Relaxed structures from a DFT study of the aqueous cleavage of the Sn-N bond of Sn(OH)3-NHSn(OH)3 (a cluster model of the oxidised surface of a nitride of Sn) by HCl; 3 further explicit waters, its parts already together

They can include metastable forms and fragments. Learned potentials proposed many of the starting structures.

An intermediate (1 Cl, 14 H, 1 N, 9 O and 2 Sn atoms, singlet), relaxed in B3LYP-D4 in a continuum of water:
27
pbc="F F F"
O -2.083 -0.89 -2.118
Sn -1.751 -0.319 -0.195
O 1.639 -1.68 0.616
O -3.652 -0.813 0.339
N 0.143 0.537 -0.924
Sn 2.118 0.352 -0.053
O 3.805 0.064 1.035
O 1.137 0.901 1.843
O 2.794 -0.382 -1.826
Cl 2.567 2.738 -0.474
O -0.838 -2.044 0.495
O -1.357 0.721 1.548
O -2.634 1.74 -0.854
H -2.973 -1.263 -2.211
H -2.526 1.944 -1.799
H -3.803 -0.657 1.284
H 0.247 0.193 -1.886
H 4.367 0.854 1.005
H 0.62 -1.913 0.56
H 3.75 -0.538 -1.783
H 2.115 -2.356 0.106
H -0.02 1.545 -1.025
H -1.089 -2.818 -0.033
H -1.86 0.378 2.304
H 0.102 0.816 1.823
H 1.461 0.382 2.599
H -2.279 2.507 -0.373

The products' complex (1 Cl, 14 H, 1 N, 9 O and 2 Sn atoms, singlet), relaxed in B3LYP-D4 in a continuum of water:
27
pbc="F F F"
O -1.089 0.213 1.665
Sn 1.077 -0.084 1.508
O 0.792 -1.514 0.131
O 1.127 -1.239 3.179
N 3.261 -0.29 1.118
Sn -1.961 -0.212 -2.12
O -2.434 0.79 -0.389
O -1.795 -1.835 -0.944
O -0.315 0.954 -2.297
Cl -1.324 -1.509 -4.141
O 1.382 1.623 2.555
O 1.09 1.373 -0.169
O -3.683 0.394 -2.945
H -1.332 0.846 2.361
H -3.768 0.066 -3.856
H 0.237 0.707 -3.057
H 3.484 -1.206 0.714
H -2.496 1.75 -0.517
H -1.683 -2.642 -1.472
H -0.146 -1.624 -0.142
H 0.893 -2.156 2.966
H 3.804 -0.195 1.982
H 1.478 1.419 3.498
H 0.533 1.182 -0.999
H 3.598 0.423 0.464
H 0.899 2.287 0.097
H -1.627 0.479 0.812
